DFT results

[DFT-PBEsol] CGe4 [I-4m2] (remark: without LO-TO splitting): top zone-centre optical mode = 542 cm^-1
[WC] HgPbS2 [P3m1] (remark: without LO-TO splitting): top zone-centre optical mode = 291 cm^-1
[DFT-PBEsol] WGe2 [I4/mmm], at 1.5 GPa (remark: without LO-TO splitting): top zone-centre optical mode = 272 cm^-1
[DFT-PBEsol] WC-type CV, (0001) plane strained biaxially by +2% (remark: without LO-TO splitting): top zone-centre optical mode = 514 cm^-1